Calculated properties

DFT (r2SCAN) gives the point defect In_Pd in orthorhombic NbPd2 (Immm) (1 of 18 replaced) a lattice constant a of 2.825 Å, a lattice constant b of 3.973 Å, a lattice constant c of 8.438 Å, a mean distance from the doped site to its 12 nearest neighbours of 2.855 Å and a change in volume per atom of 1.335 %. DFT (r2SCAN) predicts that Bi substituting for S in beta-HgS (F-43m) (1 in 16) has a lattice constant a of 5.977 Å, a mean distance from the doped site to its 4 nearest neighbours of 2.781 Å and a change in volume per atom of 2.465 %. DFT (r2SCAN) gives the point defect As_Se (5-fold site) in orthorhombic BaSe3 (Cmcm) (1 of 24 replaced) a lattice constant a of 8.410 Å, a lattice constant b of 10.82 Å, a lattice constant c of 6.044 Å, a mean distance from the doped site to its nearest neighbour of 2.324 Å and a change in volume per atom of 0.208 %. DFT (r2SCAN) predicts that the point defect Br_S (4-fold site) in hexagonal V3S4 (P6_3/m) (1 of 16 replaced) has a lattice constant a of 9.181 Å, a lattice constant c of 3.233 Å, a mean distance from the doped site to its 4 nearest neighbours of 2.601 Å and a change in volume per atom of 1.292 %. DFT-PBEsol gives the point defect Ba_Nb in fergusonite YNbO4 (1 of 4 replaced) a lattice constant a of 7.398 Å, a lattice constant b of 11.21 Å, a lattice constant c of 5.321 Å, a mean distance from the doped site to its 4 nearest neighbours of 2.514 Å and a change in volume per atom of 7.246 %. HSE06+D3 predicts that orthorhombic YFBr2 (Immm) has a lattice constant a of 4.112 Å, a lattice constant b of 4.312 Å, a lattice constant c of 13.35 Å, a density of 3.755 g/cm³, a mean distance to the nearest neighbour of 2.481 Å and a mean spacing of the layers of 6.677 Å. DFT (r2SCAN) predicts that SrZnSi (P-6m2) has a lattice constant a of 4.227 Å, a lattice constant c of 4.643 Å, a density of 4.185 g/cm³, a mean distance to the nearest neighbour of 2.750 Å and a mean distance from Si to its 3 nearest neighbours of 2.441 Å. Experimentally, SrZnSi (Ni2In type, P63/mmc) has a density of 4.13 g/cm³ (direct density measurement). DFT (r2SCAN) predicts that the point defect S_As (site 1 of 5) in monoclinic In7As5Sb2 (Cm) (1 of 15 replaced) has a lattice constant a of 7.684 Å, a lattice constant b of 4.436 Å, a lattice constant c of 25.18 Å, a mean distance from the doped site to its 4 nearest neighbours of 2.711 Å and a change in volume per atom of 0.338 %.